First-principles data

transition-state theory on rev-vdW-DF2//r²SCAN+rVV10 gives the reaction Hf(NMe2)4 → Hf(NMe2)3* + NMe2* (Hf(NMe2)4 = tetrakis(dimethylamido)hafnium) at a full inhibitor layer of (dimethylamino)trimethylsilane (bound by SiMe3(NMe2) + H* → SiC3H9* + C2H7N; 3.1 per nm²) on hydroxylated monoclinic HfO2(-111), with 2.3 terminal OH and 2.3 bridging OH per nm² (1.31 nm² cell, gas at 10 Pa) (remark: not checked against measurements; from a constrained structure, not a true saddle; with estimated vibrations) a log k (base 10, k in s⁻¹) for the surface reaction from the adsorbed state at 250 °C of -40.8.

transition-state theory on rev-vdW-DF2//r²SCAN+rVV10 predicts that the reaction RuCpEt(CO)2 → Ru(C5H5)(CO)2* + Et* (RuCpEt(CO)2 = dicarbonyl(cyclopentadienyl)(ethyl)ruthenium) at a full inhibitor layer of butanethiol (bound by BuSH → C4H9S* + ½ H2; 5.6 per nm²), less one molecule per cell, on bare TiN(100) (1.78 nm² cell, gas at 10 Pa) (remark: not checked against measurements; from a constrained structure, not a true saddle; its electronic state is in doubt; the inhibitors move aside, over an unknown barrier; the reference layer relaxed to a lower form; with estimated vibrations) has a log k (base 10, k in s⁻¹) for the surface reaction from the adsorbed state at 250 °C of -25.4.

transition-state theory on rev-vdW-DF2//r²SCAN+rVV10 gives the reaction O-[C3H9Si]* + Ni(dmap)2 → O-Ni(dmap)* + [C3H9Si]dmap (Ni(dmap)2 = bis(1-dimethylamino-2-propoxo)nickel) at a full inhibitor layer of (dimethylamino)trimethylsilane (bound by SiMe3(NMe2) + H* → SiC3H9* + C2H7N; 2.8 per nm²), less one molecule per cell, on amorphous SiO2 with 4.1 OH per nm² (1.45 nm² cell, gas at 10 Pa) (remark: not checked against measurements; one patch of a glass that a learned potential made; the slab has a lower form; with estimated vibrations) a log k (base 10, k in s⁻¹) for the surface reaction from the adsorbed state at 250 °C of -18.0.

transition-state theory on rev-vdW-DF2//r²SCAN+rVV10 predicts that the reaction AlMe2(OiPr) → AlMe(OiPr)* + Me* (AlMe2(OiPr) = isopropoxodimethylaluminium) at a full inhibitor layer of acetylacetone (enol) (bound by Hacac → C5H7O2* + ½ H2; 2.7 per nm²) on bare Cu(111) slab (surface cell area 1.48 nm², p = 10 Pa) (remark: not checked against measurements; from a constrained structure, not a true saddle; the inhibitors move aside, over an unknown barrier; the top may be a constrained point on the way into the layer; with estimated vibrations) has a log k (base 10, k in s⁻¹) for the surface reaction from the adsorbed state at 250 °C of 1.1.

transition-state theory on rev-vdW-DF2//r²SCAN+rVV10 gives the reaction [C8H17S]* + Hf(NMe2)4 → NMe2* + [C8H17S]Hf(NMe2)3 (Hf(NMe2)4 = tetrakis(dimethylamido)hafnium) at a full inhibitor layer of 1-octanethiol (bound by OctSH → C8H17S* + ½ H2; 6.1 per nm²), less one molecule per cell, on bare W(110) slab (surface cell area 1.48 nm², p = 10 Pa) (remark: not checked against measurements; an inhibitor lifts off the surface, over an unknown barrier; from a constrained structure, not a true saddle; with estimated vibrations) a log k (base 10, k in s⁻¹) for the surface reaction from the adsorbed state at 250 °C of -54.8.

transition-state theory on HSE06-D3(BJ)//r²SCAN+rVV10 predicts that the reaction Si-H* + Hf(NMe2)4 → Si-NMe2* + HfH(NMe2)3 (Hf(NMe2)4 = tetrakis(dimethylamido)hafnium) on β-Si3N4(0001) with 6.0 Si-H and 6.0 NH per nm² (1.50 nm² cell, gas at 10 Pa) (remark: r2SCAN+rVV10 missed its lab check on sticking probabilities; with estimated vibrations) has a log k (base 10, k in s⁻¹) for the surface reaction from the adsorbed state at 250 °C of -2.7.

transition-state theory on optB88-vdW//r²SCAN+rVV10 predicts that the reaction O-H* + MoCl5 → O-MoCl4* + HCl at a full inhibitor layer of octylphosphonic acid (bound by OctPO3H2 → OctPO3H2*; 4.5 per nm²), less one molecule per cell, on amorphous Al2O3 surface with an OH density of 7.2 nm⁻² (surface cell area 1.11 nm², p = 10 Pa) (remark: not checked against measurements; from a constrained structure, not a true saddle; one patch of a glass that a learned potential made; the reference layer relaxed to a lower form; the slab has a lower form; the true top may be higher; with estimated vibrations) has a log k (base 10, k in s⁻¹) for the surface reaction from the adsorbed state at 400 °C of 0.4.

transition-state theory on rev-vdW-DF2//r²SCAN+rVV10 predicts that the reaction RuO4 → RuO3* + O* at a full inhibitor layer of 1-hexyne (bound by BuCCH → C6H9* + ½ H2; 6.3 per nm²), less one molecule per cell, on bare Ru(0001) slab (surface cell area 1.57 nm², p = 10 Pa) (remark: not checked against measurements; a structure isn't fully relaxed; from a constrained structure, not a true saddle; the adsorbed precursor is ionized, so this holds only at about one per cell; the inhibitors move aside, over an unknown barrier; the top may be a constrained point on the way into the layer; with estimated vibrations) has a log k (base 10, k in s⁻¹) for the surface reaction from the adsorbed state at 250 °C of 7.4.

transition-state theory on HSE06-D3(BJ)//r²SCAN+rVV10 gives the reaction Ru(tmm)(CO)3 → Ru(tmm)(CO)2* + CO (Ru(tmm)(CO)3 = tricarbonyl(trimethylenemethane)ruthenium) at a full inhibitor layer of bis(dimethylamino)dimethylsilane (bound by SiMe2(NMe2)2 + H* → SiC4H12N* + C2H7N; 2.0 per nm²), less one molecule per cell, on Mo native oxide, modeled as a-MoO3 with 4.1 OH/nm² (surface cell area 1.46 nm², p = 10 Pa) (remark: not checked against measurements; an unconfirmed saddle; one patch of a glass that a learned potential made; with estimated vibrations) a log k (base 10, k in s⁻¹) for the surface reaction from the adsorbed state at 250 °C of -5.8.